Computed values

| Formula | Space group | System | measured | Method | Remark | Result |
|---|---|---|---|---|---|---|
| LaFe2Ge2 | I4/mmm | compare: mixture | - | RPBE against the same mixture relaxed again | - | RPBE energy relative to the mixture of competing phases 16 meV per atom |
| Ta₁₀Te₅Se₁₃ | Cm | - | - | r2SCAN+rVV10 | - | shear modulus of elasticity 40 GPa; Young modulus 100 GPa |
| Ba₂SbF | R3̄m | (101̄4) slab | - | r2SCAN+rVV10 | perhaps lowered by a distortion | surface energy γ 0.33 J m-2 |
| Si₇C₇H₉ | Cm | - | - | r2SCAN meta-GGA | - | heat of formation -0.20 eV per atom |
| caesium hexafluoroantimonate (CsSbF₆) | R3̄ | - | - | G0W0@r2SCAN (with r2SCAN's spin-orbit coupling added) | - | calculated direct bandgap Eg,dir (G0W0 with SOC) 10.78 eV; calculated G0W0+SOC direct–fundamental gap difference 0.09 eV |
| BiAl(BO₃)₂ | R3̄ | (101̄7) slab | - | r2SCAN meta-GGA | - | surface energy γ 0.75 J m-2 |
| Mn₇Al₁₇O₃₂ | P4̄3m | (100) slab | - | r2SCAN meta-GGA | - | surface energy γ 1.07 J m-2 |
| Hf6NbN8 | Fm-3m | - | - | DFT (PBEsol) | - | shear modulus of elasticity 176 GPa; Young modulus 430 GPa |
| Mg₃Ni₅Pt | R3̄m | (112̄9) slab | - | r2SCAN meta-GGA | - | surface energy γ 1.78 J m-2 |
| Ba₈LaZn₃Ta₆O₂₇ | P3̄1m | - | - | r2SCAN meta-GGA | - | shear modulus of elasticity 70 GPa; Young modulus 184 GPa |
| scheelite-type calcium molybdenum oxide | I4₁/a | - | density = 4.35 g/cm³ | r2SCAN meta-GGA | - | density 4.27 g/cm³; signed distance to the hull of all other phases (positive above) -186 meV per atom; cohesive energy 5.93 eV per atom |
| MgNi | Cmcm | - | - | r2SCAN meta-GGA | the magnetic order is undecided | net spin moment 0.00 μB per atom |
| chalcopyrite ZnSnP2 | I-42d | (100) surface, slab: large | - | the study of adsorption in HSE06+D4 (starting from r2SCAN's structures) | - | CO adsorption energy (HSE06+D4) -0.47 eV |
| Cs₂Mo₆Te₃Se₃ | P6̄ | - | - | r2SCAN+rVV10 | - | shear modulus of elasticity 17 GPa; Young modulus 43 GPa |
| CaPtO₃ | Cmcm | elements: metals | - | r2SCAN meta-GGA | - | formation energy E_f of the most favorable swap defect between two different elements 4.39 eV |
| Rh2O3 | R-3c | - | Rh2O3 (III, Pbca): band gap = 1.2 eV | r2SCAN+rVV10 | - | calculated Eg (direct) 1.22 eV |
| Ga₃AsSe₃ | Cm | (201̄) slab | - | r2SCAN+rVV10 | may be polar | surface energy γ 0.63 J m-2 |
| InRh3Te2S3 | P212121 | - | - | r2SCAN+rVV10 | - | shear modulus of elasticity 69 GPa; Young modulus 175 GPa |
| HgGeF₆ | R3̄ | - | - | r2SCAN+rVV10 | - | shear modulus of elasticity 15 GPa; Young modulus 39 GPa |
| Ni5Ag3ZnIn9Sn2 | P3m1 | - | - | r2SCAN meta-GGA | - | V/N 18.8 Å³/atom |
| Zr₂ON₂ | Pnma | - | - | DFT (PBEsol) | - | shear modulus of elasticity 119 GPa; Young modulus 306 GPa |
| Cu2SiSe3 | Cmc21 | (010) surface | - | r2SCAN+rVV10 | - | surface energy γ 0.43 J m-2 |
| Sr₃Pd₂O₅ | Immm | - | - | HSE06 hybrid DFT | - | calculated band gap 1.46 eV |
| Ca₄Sc₇HfZr₄AsS₂₃ | P1 | - | - | r2SCAN+rVV10 | - | heat of formation -2.08 eV per atom |
| Ta₄CN₃ | P6₃/mmc | (101̄2) slab | - | r2SCAN meta-GGA | - | surface energy γ 2.96 J m-2 |
| Sr2CuSiI | P63/mmc | - | - | r2SCAN+rVV10 | - | V/N 28.4 Å³/atom |
| Lu2O2Se | P-3m1 | - | - | HSE06 hybrid DFT | - | calculated Eg (direct) 3.11 eV; calculated band gap including spin-orbit coupling 2.86 eV |
| La₂NbVO₆ | P2₁/c | - | - | r2SCAN meta-GGA | - | density 6.66 g/cm³; signed distance to the hull of all other phases (positive above) 44 meV per atom; cohesive energy 6.82 eV per atom |
| Ca6NiAu5 | P4/mmm | - | - | r2SCAN meta-GGA | - | incompressibility 56 GPa |
| CaCdNb2O7 | Ima2 | - | - | DFT (PBEsol) | - | calculated Eg (direct) 2.87 eV |
| Sr₁₁InSb₉ | Iba2 | - | - | HSE06 hybrid DFT | - | calculated Eg (direct) 1.48 eV; calculated band gap including spin-orbit coupling 1.28 eV |
| GaAl₃O₆ | Ia3̄ | neutral oxygen vacancy | - | r2SCANh | - | change in net magnetic moment per vacancy 0.00 Bohr magnetons |